First-principles data

LAK with a full core hole on r2SCAN geometries run on low-density non-crystalline InGaZnO₄ (mass density 4.75 g/cm³), O atom (neighbours Ga at 1.84 Å (which has 3 O), In at 2.12 Å (5 O), In at 2.13 Å (6 O); 2.94 Å from the defect) at an O vacancy (charge 0; the missing O was bonded to 2 Ga and 1 Zn; nearest metals Zn at 1.3 Å, Ga at 1.6 Å, Ga at 1.7 Å, Ga at 3.5 Å and In at 3.8 Å) (remark: such values missed their lab check; a learned potential made the glass) finished: change in oxygen K-edge X-ray absorption onset energy from that of the same atom without the defect = -0.38 eV, O K-edge XAS spectral centroid relative to that of the same atom in the absence of the defect = 0.15 eV